First-principles data

- Si-terminated (111) face of cubic fluorite-type NiSi2 with an isolated Ni adatom in each surface cell, cleaved so that the top layer lies 0.78 Å above the next layer, (Ni), surface cell of 151 Å²: r2SCAN ⟨d(Ni–Ni)⟩ for adsorbate–substrate bonds 2.55 Å, d_Si-Ni (mean, added atom–substrate bonds) 2.25 Å